Calculated properties

Calculations on SrMgInAl2 [Imm2] with HSE06 (remark: doubtful: it includes the strain energy of another functional's geometry) yield a ΔH_f of -0.28 eV per atom. Calculations on VSbO5 [P4/nmm] with BEEF-vdW yield a frequency of the lowest Γ-point optical mode (negative values denote imaginary frequencies) of -71.69 cm^-1. Calculations on YAl2CNO [R-3m] with evGW@r2SCAN yield a theoretical E_g of 1.19 eV. Calculations on PdNiF6 [R-3] (under +0.75% shear between [0001] and [11-20]) with PBEsol+DMFT yield a largest persistent d-electron local moment in the paramagnet of 1.907 μ_B and a largest instantaneous d-shell moment m_inst of 1.934 μ_B. With GW (G₀W₀@r2SCAN), we obtain for SnSSe [P21/m] a theoretical minimum vertical band gap of 1.869 eV. With MS-B86bl, we obtain for GaAlNP [P3m1] (4.5 GPa) a volume of 15.2 Å^3/atom. With PBEsol, we obtain for CuGaGe [P4/nmm] a theoretical E_g of 0.00 eV. Calculations on RbIn2IBr2 [I4/mmm] with r2SCAN yield a mean high-frequency relative permittivity of 4.250 and a direction-averaged n(0) of 2.062. With r2SCAN+D3(BJ), we obtain for MgIn2S4 [P-42m] a ΔH_f of -1.07 eV per atom. With r2SCAN, we obtain for CoSr2I6 [C2/m] (remark: doubtful: it includes the strain energy of another functional's geometry) a ΔH_f of -1.48 eV per atom. With LDA, we obtain for LuAlBr6 [C2] (remark: doubtful: it includes the strain energy of another functional's geometry) a ΔH_f of -1.77 eV per atom. Calculations on Si-III (+2.4% strain along [111], no Poisson relaxation) with LDA yield an E_strain of 5.502 meV per atom and a uniaxial stress (tension positive) of 4.024 GPa.